Compound, Symmetry, Case, Theory, Remark, Result
Ag6Ni12NbTi11, Amm2, -, OFR2, -, electronic DOS in a window of about ±0.4 eV centered on the Fermi energy 0.803 states/eV per atom
W3GeSi5, Fmm2, "substitutional Bi impurity at the Si site (next to 1 Ge, 4 Si and 5 W), 1 out of 15", HSE12s, -, electronic DOS in a window of about ±0.4 eV centered on the Fermi energy 0.134 states/eV per atom
Ti2S3, R-3, "substitutional Sn impurity at the Ti site (site 2 of 3), 1 out of 12", PBEsol, -, electronic DOS in a window of about ±0.4 eV centered on the Fermi energy 0.603 states/eV per atom
Cu2LaMgSi2, C2/m, "substitutional Au impurity at the Cu site, 1 out of 8", HSE06, -, electronic DOS in a window of about ±0.4 eV centered on the Fermi energy 0.297 states/eV per atom
Fe2Y2CSi2, C2/m, "neutral Fe monovacancy, 28 atoms/cell", PBEsol, -, electronic DOS in a window of about ±0.4 eV centered on the Fermi energy 0.542 states/eV per atom
ZnAg2CaF8, C2/m, "neutral Cu interstitial defect, 24 atoms/cell", HSE06, -, electronic DOS in a window of about ±0.4 eV centered on the Fermi energy 0.111 states/eV per atom; spin polarization near E_F -78.23 %; net μ_spin per cell 3 μB; maximum spin magnetic moment on a single atom 0.824 μB
Ca6AuZn5, Cmmm, -, BEEF-vdW, -, electronic DOS in a window of about ±0.4 eV centered on the Fermi energy 0.676 states/eV per atom
Ru3Ta, R-3m, -, HSE06, -, electronic DOS in a window of about ±0.4 eV centered on the Fermi energy 0.841 states/eV per atom
Cs2WOBr5, I4mm, -, SCAN+rVV10, "doubtful: the average over energy may be far from the value at the Fermi level itself, and can even change the other way", electronic DOS in a window of about ±0.4 eV centered on the Fermi energy 0.286 states/eV per atom
α-Sn, Fd-3m, "Ti on a lattice site, 1 out of 32", r²SCAN, -, electronic DOS in a window of about ±0.4 eV centered on the Fermi energy 0.144 states/eV per atom
BiY4AsTe2, P2/m, -, MGGAC, -, electronic DOS in a window of about ±0.4 eV centered on the Fermi energy 0.369 states/eV per atom
AlNb4C2P, P-6m2, -, rMS-RPBEl, -, electronic DOS in a window of about ±0.4 eV centered on the Fermi energy 0.369 states/eV per atom
Hf4S3Se3Te2, Cm, "substitutional P impurity at the Se site (site 2 of 3), 1 out of 6", LDA, -, electronic DOS in a window of about ±0.4 eV centered on the Fermi energy 0.206 states/eV per atom
GaCuLa, P31m, "substitutional Mg impurity at the Cu site (next to 3 Ga and 6 La), 1 out of 18", PBEsol, -, electronic DOS in a window of about ±0.4 eV centered on the Fermi energy 0.576 states/eV per atom
NiIn3, P42/mnm, -, r2SCAN+SOC, -, electronic DOS in a window of about ±0.4 eV centered on the Fermi energy 0.460 states/eV per atom
Rh2LaB2N, I4/mmm, "substitutional Cl impurity at the N site, 1 out of 5", r2SCAN+D3(BJ)-ATM, -, electronic DOS in a window of about ±0.4 eV centered on the Fermi energy 0.226 states/eV per atom
Fe2CaBaO6, P4/mmm, -, LDA+U, -, electronic DOS in a window of about ±0.4 eV centered on the Fermi energy 0.353 states/eV per atom; spin polarization near E_F 20.35 %; maximum spin magnetic moment on a single atom 3.848 μB
TaNbSi3C5, P3m1, -, HSE06, -, electronic DOS in a window of about ±0.4 eV centered on the Fermi energy 0.236 states/eV per atom
La2Pt3SnSi4, C222, "Pb substituting for Si (site 2 of 3), 1 in 12", AM05, -, electronic DOS in a window of about ±0.4 eV centered on the Fermi energy 0.336 states/eV per atom
Zr4YO9, P1, -, vdW-DF-cx, -, electronic DOS in a window of about ±0.4 eV centered on the Fermi energy 0.310 states/eV per atom
NbZrCN, P3m1, -, LDA, -, electronic DOS in a window of about ±0.4 eV centered on the Fermi energy 0.294 states/eV per atom
BiPd12Y2Sb, I4/mmm, -, LDA (VWN), -, electronic DOS in a window of about ±0.4 eV centered on the Fermi energy 0.443 states/eV per atom
Sr3PtGa3Ge2, P31m, "neutral Pt-on-Ga antisite, 27-atom cell", HSE12s, -, electronic DOS in a window of about ±0.4 eV centered on the Fermi energy 0.371 states/eV per atom
TaB2, P-3m1, "substitutional Mg impurity at the Ta site, 1 out of 18", PBEsol, -, electronic DOS in a window of about ±0.4 eV centered on the Fermi energy 0.296 states/eV per atom